{"formula": "Ba3ScZr2O9", "sg": "P-3m1", "case": "Ca substituting for Ba (site 2 of 2), 1 in 6", "xc": "r²SCAN+SOC", "DOS near EF (about ±0.4 eV) [states/eV per atom]": 0.666}
{"formula": "AgCuN2C2O2", "sg": "P-1", "xc": "SevenNet-l3i5+D3(BJ) (machine-learned potential)", "atomic volume [Å³ per atom]": 14.5}
{"formula": "GaYN2 (11-20)", "sg": "P3m1", "case": "3.5 Å thick", "xc": "vdW-DF", "theoretical band gap [eV]": 1.96}
{"formula": "SnSiGe2", "sg": "P-4m2", "case": "Ga substituting for Si (site 1 of 2), 1 in 8", "xc": "DFT-PBEsol", "theoretical highest occupied to lowest unoccupied eigenvalue gap [eV]": 0.000}
{"formula": "Mo5Nb3", "sg": "Im-3m", "case": "neutral vacant Mo site (Va_Mo) (next to 2 Mo and 6 Nb), supercell size: 32 atoms, chemical potential limit: Nb-rich", "xc": "r²SCAN+SOC", "remark": "doubtful", "formation energy E_f [eV]": 3.13}
{"formula": "Ni4Pt3Fe4Mn", "sg": "Pmmm", "case": "neutral vacant Fe site (Va_Fe) (site 1 of 3), 48-atom supercell, referenced to the pure elements", "xc": "r²SCAN+rVV10", "remark": "doubtful: it includes the strain energy of another functional's geometry", "formation energy E_f [eV]": 1.65}
{"formula": "Ga3Fe5", "sg": "Cmmm", "case": "neutral antisite Fe on the Ga sublattice (Fe_Ga) (next to 10 Fe and 2 Ga), periodic cell with 32 atoms", "xc": "DFT-r2SCAN", "average outward relaxation of the first-neighbor shell around the defect [Å]": -0.019, "maximum host-atom displacement [Å]": 0.049}
{"formula": "Sn3GeSSe7", "sg": "Cm", "xc": "r²SCAN+D3(BJ)", "atomic volume [Å³ per atom]": 25.0}
{"formula": "Al9YCa2", "sg": "R-3m", "case": "neutral antisite Ca on the Al sublattice (Ca_Al) (site 2 of 3), periodic cell with 48 atoms", "xc": "DFT (LDA)", "DOS near EF (about ±0.4 eV) [states/eV per atom]": 0.430}
{"formula": "Ga2CuTi6 (10-10)", "sg": "P-62m", "case": "6.3 Å thick", "xc": "vdW-DF3-opt2", "DOS near EF (about ±0.2 eV) [states/eV per atom]": 1.574}
{"formula": "Hg4Mg6SeSTe8", "sg": "Pm", "xc": "PET-OMAD-S (machine-learned potential)", "atomic volume [Å³ per atom]": 32.0}
{"formula": "In2AgCa3", "sg": "P4/mmm", "xc": "DFT-PBEsol", "compression modulus [GPa]": 40}
{"formula": "CrFe2Rh", "sg": "I4/mmm", "xc": "DFT-PBEsol", "remark": "doubtful", "cell length a [Å]": 3.607, "c [Å]": 7.261, "ρ [g/cm³]": 9.374, "mean nearest-neighbour (NN) spacing [Å]": 2.550, "minimum interatomic distance [Å]": 2.550}
{"formula": "Ti2W10AlCu3", "sg": "Fmm2", "xc": "DFT-r2SCAN", "atomic volume [Å³ per atom]": 15.0}
{"formula": "Pd9Zr2Mg", "sg": "P4/mmm", "case": "neutral vacant Zr site (Va_Zr), periodic cell with 24 atoms", "xc": "r²SCAN-L", "DOS near EF (about ±0.4 eV) [states/eV per atom]": 0.778}
{"formula": "ScZrPd4Ga2", "sg": "P-6m2", "xc": "r²SCAN+SOC", "DOS near EF (about ±0.4 eV) [states/eV per atom]": 0.536}
{"formula": "RhCa2N2 (001)", "sg": "I4/mmm", "case": "6.1 Å thick", "xc": "optB88-vdW", "surface formation energy [J m-2]": 1.05}
{"formula": "Rh9MoTi2", "sg": "P4/mmm", "case": "neutral vacant Ti site (Va_Ti), 48-atom supercell, referenced to the pure elements", "xc": "PET-OMat-S (machine-learned potential)", "formation energy E_f [eV]": 4.32}
{"formula": "TbH2O2Cl", "sg": "P21/m", "xc": "DFT-r2SCAN", "remark": "not the ground state", "maximum local spin moment [Bohr magnetons]": 5.828}
{"formula": "Mg2IrAl3", "sg": "R-3m", "case": "neutral H interstitial, 24-atom cell", "xc": "DFT-r2SCAN", "maximum host-atom displacement [Å]": 0.090}
{"formula": "RuLa3Te (010)", "sg": "C2/m", "case": "8.6 Å thick", "xc": "DFT-PBEsol", "E_vac − EF [eV]": 2.99}
{"formula": "FeSc2Si2", "sg": "C2/m", "case": "Al replacing Si (Al_Si) (3-fold site), 1-in-12 replacement", "xc": "DFT-r2SCAN", "DOS near EF (about ±0.4 eV) [states/eV per atom]": 0.598}
{"formula": "Ga4AuPd3Sr2", "sg": "P-4m2", "xc": "DFT-PBEsol", "DOS near EF (about ±0.4 eV) [states/eV per atom]": 0.509}
{"formula": "MnNbAs (10-10)", "sg": "P-62m", "case": "16.7 Å thick", "xc": "DFT-HSE06", "remark": "not the ground state", "total magnetic moment per atom [μB/atom]": 1.14}